compound & system & theory & remark & result \\
\hline
H at an interstitial site near the interface between (11-20)-oriented 4H-SiC and its SiO2 overlayer & 1.8 Å from interface 1 in a-SiO2, bonded to 1 O for q = +1 and to 1 O for q = -1 & HSE06 & one site in one model; its rebonding leaves an atom further out short of a bond; the defect moves or rebonds away from this site; the H stays a proton, with its electrons on the stack's own atoms; its depth differs with its charge; this method missed its lab check & transition level above valence band of 4H-SiC (+1/-1) 1.86 eV; transition level below conduction band of 4H-SiC (+1/-1) 1.28 eV; transition level above valence band of amorphous SiO2 (+1/-1) 4.22 eV; transition level below conduction band of amorphous SiO2 (+1/-1) 3.25 eV \\
near-interface O vacancy plus F at the 4H-SiC(0001)/Al2O3 interface & 0.8 Å into the a-Al2O3 from interface 1, (0001) Si face of 4H-SiC in contact with Al2O3 & HSE06 & one site in one model; the glass itself may hold the carrier; includes a wider rearrangement of the stack; this method missed its lab check & transition level above valence band of 4H-SiC (+1/-1) 2.95 eV \\